Computed values

Compound & Case & Functional & Remark & net charge of the adsorbed species by Bader analysis [e] & Change in surface work function after adsorption [eV] & Largest harmonic frequency of the adsorbed species [1/cm] \\
\hline
HCOOH on EtCp-precovered Ru(0001) (1.9 EtCp/nm²) & 1.59 nm² cell & rev-vdW-DF2 & - & -0.15 & -0.23 & 2959 \\
Mo(N(CH3)2)4 adsorbed on Mo(110) precovered with 11.4 Si per nm² & 1.75 nm² cell & rev-vdW-DF2 & includes a transfer of charge that depends on the cell, and is probably overstated & 0.54 & -1.68 & 3021 \\